Simulation summary

crystal; case; theory; remark; result
dried amorphous SiO2 surface with strained, exposed Si and a free OH density of 1.4 nm⁻²; "surface O atom (bonded to H and Si; 0.3 Å below the surface's top heavy atom; one of 2 alike)"; r2SCAN ΔSCF on r2SCAN+rVV10 geometries; "its lab check passed, but had no case like this; one small patch, and a learned potential made the glass; the surface is metastable, as it has a lower form"; "O 1s core-electron binding energy (CEBE) relative to vacuum after calibration to a single measured line 538.64 eV; ΔBE(O 1s) vs. the substrate peak 0.47 eV; initial-state contribution to the O 1s core-level shift relative to the substrate peak -0.32 eV; final-state (screening) contribution to the O 1s binding energy shift from the substrate line 0.79 eV"
am-HfO2 with a surface OH concentration of 6.7 per nm²; "O atom (in C5H9O2; bonded to C, and to Hf of the surface; one of 2 alike) of reacted tBuCOOH (split into C5H9O2 (on Hf) and H (on O)), coverage 0.84 per nm²"; HSE06 ΔSCF on r2SCAN+rVV10 geometries; "its lab check passed, but had no case like this; one small patch, and a learned potential made the glass; other products may be lower"; "BE(O 1s) relative to E_vac of the surface prior to adsorption (single-line experimental calibration) 536.21 eV; ΔBE(O 1s) vs. the substrate peak 1.86 eV"
clean (0001) surface of hexagonal La2O3; "surface O atom (bonded to 4 La; 0.8 Å below the adsorbate-free surface's top heavy atom; one of 3 alike) beside the adsorbed product of the step HfCl4 → HfCl3* + Cl*, coverage 0.83 per nm²"; HSE06 ΔSCF on r2SCAN+rVV10 geometries; "its lab check passed, but had no case like this; the product may have lower forms; a little less sure, as it converged slowly"; BE(O 1s) relative to E_vac of the surface prior to adsorption (single-line experimental calibration) 533.04 eV
0.5 ML O(3-fold hollow)/Mo(110)-(2×1); "surface O atom (bonded to 3 Mo, and to Ga of the adsorbate; 0.2 Å above the adsorbate-free surface's top heavy atom; one of 2 alike) beside reacted GaEt3 (split into C4H10Ga (on O) and C2H5 (on Mo)), coverage 0.89 per nm²"; r2SCAN ΔSCF on r2SCAN+rVV10 geometries; "its lab check passed, but had no case like this; other products may be lower"; Fermi-referenced O 1s XPS binding energy calibrated to a single measured peak 530.62 eV
am-InGaZnO4 with a surface OH concentration of 6.9 per nm²; "surface O atom (bonded to Ga, and to Hf of the adsorbate; 0.4 Å below the adsorbate-free surface's top heavy atom) beside the adsorbed product of the step O-H* + HfCl4 → O-HfCl3* + HCl, coverage 0.86 per nm²"; PBEsol ΔSCF on r2SCAN+rVV10 geometries; "its lab check passed, but had no case like this; one small patch, and a learned potential made the glass; the surface is metastable, as it has a lower form; the product may have lower forms"; "BE(O 1s) relative to E_vac of the surface prior to adsorption (single-line experimental calibration) 535.67 eV; ΔBE(O 1s) vs. the substrate peak 1.03 eV"
monoclinic HfO2(001) slab confined between the (001) faces of two Ti3AlC electrodes; "O atom (bonded to 3 Hf at 2.06 to 2.22 Å; 3.0 Å from the defect's centre; 3.2 Å into the monoclinic HfO2(001) from the electrode's outer plane) at interstitial O (2.1 Å into the monoclinic HfO2(001) from the electrode's outer plane) in a stack"; PBEsol ΔSCF on r2SCAN geometries; "atoms' shifts narrowly missed their lab check; one small model of the interface; includes a wider rearrangement of the stack; the stack's own moments are left out; the oxide's binding energies are probably too high"; XPS binding energy of O 1s with respect to the Fermi level, calibrated to a single experimental line 531.32 eV
am-Al2O3 with a surface OH concentration of 7.2 per nm²; "surface O atom (bonded to H and Al, and to Al of the adsorbate; 0.1 Å below the adsorbate-free surface's top heavy atom) beside intact adsorbed AlMe2Cl, coverage 0.90 per nm²"; HSE06 ΔSCF on r2SCAN+rVV10 geometries; "its lab check passed, but had no case like this; one small patch, and a learned potential made the glass; the surface is metastable, as it has a lower form; a bond of the surface opens"; "BE(O 1s) relative to E_vac of the surface prior to adsorption (single-line experimental calibration) 538.08 eV; ΔBE(O 1s) vs. the substrate peak 2.08 eV"
bare TiN(100) surface; "O atom (bonded to C, and to Ti of the surface; O-C 1.17 Å, O-surface Ti 2.46 Å; one of 3 alike) of intact adsorbed Mo(CO)6, coverage 0.86 per nm²"; r2SCAN ΔSCF on r2SCAN+rVV10 geometries; its lab check passed, but had no case like this; Fermi-referenced O 1s XPS binding energy calibrated to a single measured peak 533.41 eV
GaN(0001) with H2O adsorbed on a quarter of the first-layer Ga atoms and OH on all the others; "surface O atom (bonded to H and Ga; accepting an H bond from O; level with the surface's top heavy atom; one of 9 alike)"; r2SCAN ΔSCF on r2SCAN+rVV10 geometries; "its lab check passed, but had no case like this; the slab has an unscreened polarization field; the surface is metastable, as it has a lower form"; O 1s core-electron binding energy (CEBE) relative to vacuum after calibration to a single measured line 536.27 eV
(100) surface of Si0.5Ge0.5 with each dimer capped by OH at silicon and H at germanium, the groups alternating sides along the row; "surface O atom (bonded to H and Si, and to In of the adsorbate; level with the adsorbate-free surface's top heavy atom) beside reacted InMe3 (split into C2H6In (on Ge and O) and CH3 (on Si)), coverage 0.82 per nm²"; r2SCAN ΔSCF on r2SCAN+rVV10 geometries; "its lab check passed, but had no case like this; one random arrangement of the alloy; other products may be lower"; BE(O 1s) relative to E_vac of the surface prior to adsorption (single-line experimental calibration) 537.37 eV
amorphous HfO2 capacitor with TiN(001) electrodes; "O atom (bonded to 4 Hf at 2.04 to 2.83 Å; 2.6 Å from the defect's centre; 4.5 Å into the amorphous HfO2 from the electrode's outer plane) at an O vacancy (4.3 Å into the amorphous HfO2 from the electrode's outer plane) in a stack"; r2SCAN ΔSCF; "atoms' shifts narrowly missed their lab check; one small model of the interface; the stack has a lower, rebuilt form; the oxide's binding energies are probably too high"; XPS binding energy of O 1s with respect to the Fermi level, calibrated to a single experimental line 531.22 eV
TiN(001)/amorphous SiO2/TiN(001) with an excess of 1.7 O atoms nm⁻²; "O atom (bonded to 1 Si at 1.63 Å and 1 Ti at 1.89 Å with an angle of 103°; 3.0 Å from the defect's centre; 2.1 Å into the amorphous SiO2 from the electrode's outer plane) at C on O's site (2.7 Å into the amorphous SiO2 from the electrode's outer plane) in a stack"; LAK ΔSCF on r2SCAN geometries; "atoms' shifts narrowly missed their lab check; one small model of the interface; atoms move off their sites; the oxide's binding energies are probably too high"; XPS binding energy of O 1s with respect to the Fermi level, calibrated to a single experimental line 530.43 eV
OH/H-terminated Si(100)-(2×1) (one of each per dimer, all OH on the same side of the dimer row); "surface O atom (bonded to H and Si, and to Hf of the adsorbate; level with the adsorbate-free surface's top heavy atom; one of 2 alike) beside intact adsorbed HfCl4, coverage 0.85 per nm²"; HSE06 ΔSCF on r2SCAN+rVV10 geometries; its lab check passed, but had no case like this; BE(O 1s) relative to E_vac of the surface prior to adsorption (single-line experimental calibration) 537.19 eV
adsorbate-free Co (0001) facet; "O atom (in CO; bonded to C) of reacted Mo(CO)6 (split into C5MoO5 (on Co) and CO (on Co)), coverage 1.19 per nm²"; RPBE ΔSCF on r2SCAN+rVV10 geometries; "its lab check passed, but had no case like this; other products may be lower"; Fermi-referenced O 1s XPS binding energy calibrated to a single measured peak 530.69 eV
bare RuAl(110); O atom (bonded to N) of intact adsorbed NO, coverage 1.00 per nm²; PBEsol ΔSCF on r2SCAN+rVV10 geometries; "its lab check passed, but had no case like this; at best metastable, as a reacted form is lower"; Fermi-referenced O 1s XPS binding energy calibrated to a single measured peak 532.35 eV
adsorbate-free W (110) facet; O atom (bonded to Mo, and to 3 W of the surface) of intact adsorbed MoO2Cl2, coverage 0.88 per nm²; PBEsol ΔSCF on r2SCAN+rVV10 geometries; "its lab check passed, but had no case like this; partly dissociated, with a bond stretched by over 18%; at best metastable, as a reacted form is lower"; Fermi-referenced O 1s XPS binding energy calibrated to a single measured peak 531.36 eV
β-Si3N4 (0001) facet functionalized with NH2 at 6.0/nm² and NH at 6.0/nm²; "O atom (in C5MoO5; bonded to C; 5.4 Å above the adsorbate-free surface's top heavy atom) of the adsorbed product of the step Mo(CO)6 → Mo(CO)5* + CO, coverage 0.67 per nm²"; PBEsol ΔSCF on r2SCAN+rVV10 geometries; "its lab check passed, but had no case like this; the product may have lower forms"; BE(O 1s) relative to E_vac of the surface prior to adsorption (single-line experimental calibration) 536.67 eV
ZrO2(-111) (monoclinic, hydroxylated, bridging OH at 4.5 nm⁻²); "surface O atom (bonded to H and Zr, and to Si of the adsorbate; 0.5 Å above the adsorbate-free surface's top heavy atom) beside reacted SiH2Cl2 (split into SiH2 (on O) and 2 × Cl (on Zr)), coverage 0.75 per nm²"; HSE06 ΔSCF on r2SCAN+rVV10 geometries; "its lab check passed, but had no case like this; other products may be lower"; "BE(O 1s) relative to E_vac of the surface prior to adsorption (single-line experimental calibration) 537.59 eV; ΔBE(O 1s) vs. the substrate peak 2.96 eV"
bare cubic TaN(100), distorted; "O atom (in OH; bonded to H, and to Ta of the surface; donating an H bond to O; one of 2 alike) of reacted H2O2 (split into 2 × OH (on Ta)), coverage 0.65 per nm²"; r2SCAN ΔSCF on r2SCAN+rVV10 geometries; "its lab check passed, but had no case like this; the thin slab distorts; the surface is metastable, as it has a lower form; the slab is probably too thin, so it may be 0.4 eV off; other products may be lower"; Fermi-referenced O 1s XPS binding energy calibrated to a single measured peak 530.99 eV
orthorhombic-phase (100) Hf0.5Zr0.5O2 on top of a-Al2O3; mean line of the regular O atoms inside the orthorhombic Hf0.5Zr0.5O2 in a stack; HSE06 ΔSCF; "one small model of the interface; the alloy is an ordered stand-in"; core-level O 1s binding energy (from the valence band maximum of orthorhombic Hf0.5Zr0.5O2, calibrated to one measured line) 527.25 eV
Ru(0001) surface with a 1/4 ML p(2×2) oxygen adlayer in hcp hollow sites; O atom (bonded to Mo, and to Ru of the surface) of intact adsorbed MoOCl4, coverage 0.99 per nm²; r2SCAN ΔSCF on r2SCAN+rVV10 geometries; "its lab check passed, but had no case like this; at best metastable, as a reacted form is lower"; Fermi-referenced O 1s XPS binding energy calibrated to a single measured peak 530.34 eV
bare Rh(111); O atom (bonded to N) of intact adsorbed NO, coverage 1.01 per nm²; r2SCAN ΔSCF on r2SCAN+rVV10 geometries; -; Fermi-referenced O 1s XPS binding energy calibrated to a single measured peak 530.67 eV
bare CoSi2(111), ending in a Si-Co-Si trilayer; "O atom (in C2F3O; bonded to C, and to Si of the surface) of reacted CF3COOH (split into OH (on Co and Si) and C2F3O (on Co and Si)), coverage 0.91 per nm²"; RPBE ΔSCF on r2SCAN+rVV10 geometries; "its lab check passed, but had no case like this; other products may be lower"; Fermi-referenced O 1s XPS binding energy calibrated to a single measured peak 531.75 eV